DFT results

| compound | space group | case | functional | result |
|---|---|---|---|---|
| SnCs$_{2}$I$_{6}$ double perovskite | - | - | HSE06 | computed least direct gap 0.95 eV |
| Ag$_{7}$Y$_{2}$O$_{2}$Br$_{7}$Cl$_{2}$ | No. 139 | - | r2SCAN with the gap of HSE06, with independent particles | film's extinction coefficient k at 193 nm 1.10; film's refractive index n at 193 nm 2.08 |
| lithium niobium oxide (Li$_{2}$Nb$_{3}$O$_{6}$) | No. 193 | - | PBEsol | formation energy -2.50 eV/atom |
| Sc4SiB4S | P-6m2 | (0001) surface | r2SCAN | surface energy 1.65 J/m2 |
| barium titanium tungsten oxide (BaTiWO$_{6}$) | No. 26 | - | the Bethe-Salpeter equation (on r2SCAN's bands) | binding energy of the lowest singlet exciton by the Bethe-Salpeter equation 0.446 eV; height of the first bright exciton above the lowest singlet 0.000 meV; separation of the lowest singlet from the first that isn't dark 0.000 meV; total oscillator strength of the first bright exciton 1.27 per nm³; best-polarised oscillator strength of the first bright exciton 3.8 per nm³; height of the lowest singlet exciton above the lowest triplet 35.1 meV |
| lanthanum tin hydride (La$_{2}$SnH) | No. 129 | - | LDA | bulk modulus 60 GPa |
| LaCu$_{2}$Ga$_{8}$ intermetallic | No. 139 | (1 0 0)-oriented surface | r2SCAN | work function 4.19 eV |
| AuScO2 | R-3m | temperature: 300 | Boltzmann equation in r2SCAN | mean lattice thermal conductivity at 300 K by the Boltzmann equation in r2SCAN 17.55 W/(m K); lattice thermal conductivity in its worst direction at 300 K by the Boltzmann equation in r2SCAN 15.52 W/(m K); ratio of the best direction's lattice thermal conductivity to the worst's at 300 K by the Boltzmann equation in r2SCAN 1.39; mean width of the phonons, as a share of their frequency, at 300 K by the Boltzmann equation in r2SCAN 1.60 %; share of the lattice thermal conductivity that is tunnelling between modes at 300 K by the Boltzmann equation in r2SCAN 0.82 % |
| technetium bromide (TcBr$_{3}$) | No. 59 | - | r2SCAN+rVV10 | formation energy -0.50 eV/atom |
| zirconium tin oxide (ZrSn$_{3}$O$_{8}$) | No. 10 | temperature: 300 | r2SCAN | lattice thermal conductivity in its best direction at 300 K by the Boltzmann equation in r2SCAN 40.39 W/(m K); mean lattice thermal conductivity with one isotope of each element at 300 K by the Boltzmann equation in r2SCAN 31.92 W/(m K); share of the heat-carrying phonons' scattering that is by four-phonon collisions at 300 K by the Boltzmann equation in r2SCAN 3.0 %; free path beyond which half of the heat is carried at 300 K by the Boltzmann equation in r2SCAN 67.6 nm; lattice thermal conductivity along a at 300 K by the Boltzmann equation in r2SCAN 25.29 W/(m K); lattice thermal conductivity along b at 300 K by the Boltzmann equation in r2SCAN 40.39 W/(m K) |
| cadmium zinc molybdenum nitride (CdZnMo$_{2}$N$_{4}$) | No. 164 | - | HSE06 with spin-orbit coupling | computed band gap 0.28 eV |
| nickel gallium arsenide (Ni$_{2}$GaAs) | No. 59 | - | PBEsol | formation energy -0.34 eV/atom |
| calcium mercury antimonide (CaHg$_{2}$Sb$_{2}$) | No. 141 | temperature: 300 | Boltzmann equation in PET-MAD, on a structure that the potential relaxed and DFT didn't | share of the lattice thermal conductivity that is tunnelling between modes at 300 K by the Boltzmann equation in a learned potential 27.00 %; share of the heat-carrying phonons' scattering that is by four-phonon collisions at 300 K by the Boltzmann equation in a learned potential 28.5 %; free path beyond which half of the heat is carried at 300 K by the Boltzmann equation in a learned potential 2.3 nm; lattice thermal conductivity along a at 300 K by the Boltzmann equation in a learned potential 0.52 W/(m K); lattice thermal conductivity along b at 300 K by the Boltzmann equation in a learned potential 0.52 W/(m K); lattice thermal conductivity along c at 300 K by the Boltzmann equation in a learned potential 0.29 W/(m K) |
| CaInSn2 | P4/mmm | - | r2SCAN | density 6.19 g/cm³; energy above competing phases 47 meV/atom; cohesive energy 3.13 eV/atom; states at Fermi level 0.43 per eV per atom |
| GdLuO2(O2) | Cm | temperature: 300 | Boltzmann equation in r2SCAN | mean width of the phonons, as a share of their frequency, at 300 K by the Boltzmann equation in r2SCAN 1.43 %; share of the lattice thermal conductivity that is tunnelling between modes at 300 K by the Boltzmann equation in r2SCAN 1.04 % |
| LaAg$_{4}$Cd$_{8}$ intermetallic | No. 140 | - | PBEsol | formation energy -0.13 eV/atom |